formula; space group; system; method; remark; result
hydroxylated α-cristobalite SiO2(101) (single silanols, 4.9 OH/nm²); -; band of the torsion of OH bonded to Si (one mode per cell) at the reacting site before the step O-HfCl3* + NH3 → O-HfCl2(NH2)* + HCl (earlier: HfCl4 binds at O-H and loses Cl as HCl), supercell cross-section 1.6 nm²; DFT (PBEsol); such values missed their lab check in r2SCAN+rVV10; ν̃_harm 529 cm⁻¹
diamond cubic Si; Fd-3m; C on Si's site next to interstitial H, charge -1, C3v symmetry, local vibrational mode: the highest of 4, mainly a stretch of C-H; PBEsol at r²SCAN's lattice; rough, as the stretch pulls hard on its neighbours; harmonic wavenumber for a supercell of 64 lattice sites with single-k-point sampling 2238 cm⁻¹